With r2SCAN + T-matrix and Boltzmann transport, we obtain for Hf on C's site in 4H-SiC [P63mc] (4H polytype, hexagonal (h) C site, neutral, Hf relaxed off the site, like an interstitial beside a vacancy, 1e20 defects/cm³) (remark: this method missed its lab check) an average rate of phonon scattering by defects at 2 THz from bond-stiffness changes alone of 0.81 ns⁻¹, an average rate of phonon scattering by defects at 3 THz from bond-stiffness changes alone of 5.7 ns⁻¹, an average rate of phonon scattering by defects at 4 THz from bond-stiffness changes alone of 88 ns⁻¹, an average rate of phonon scattering by defects at 6 THz from bond-stiffness changes alone of 110 ns⁻¹, an average rate of phonon scattering by defects at 8 THz from bond-stiffness changes alone of 210 ns⁻¹ and an average rate of phonon scattering by defects at 12 THz from bond-stiffness changes alone of 150 ns⁻¹.